Computed values

TASK predicts that CaPtP(110) (P213, cubic) (8.7-Å-thick slab) has a density of states within about 0.2 eV of the Fermi level of 0.267 states/eV per atom.
DFT-r2SCAN gives Ag5Pb2O6 (P-31m, trigonal) a density of states within about 0.4 eV of the Fermi level of 0.103 states/eV per atom.